GaN, B(Ga)–V(Ga), charge 0, spin 3/2, about C1 symmetry, nucleus: Ga with 4 N at 1.92 to 2.00 Å, 2.0 Å from the atom with the most spin by HSE06 (remark: the isotropic part lacks core polarization) => gallium-69 contact hyperfine constant -31.6 MHz, b(⁶⁹Ga) (axial hf term, A∥ = a + 2b) 1.04 MHz